{"formula": "BaRh2Sb", "sg": "P6_3/mmc", "xc": "r2SCAN+rVV10", "magnetic moment per atom [μ_B/atom]": 0.0}
{"formula": "Hf2SnC MAX phase", "xc": "DFT-r2SCAN", "C p partial density of states at the Fermi level [per eV per atom of any kind]": 0.016}
{"formula": "RbFeO2", "sg": "Pna2_1", "xc": "r2SCAN+U+rVV10", "mass density [g/cc]": 4.27}
{"formula": "LaAuO2(SeO4)", "sg": "C2/m", "xc": "r2SCAN+rVV10", "mass density [g/cc]": 5.83, "cohesive energy Ec [eV per atom]": 4.57}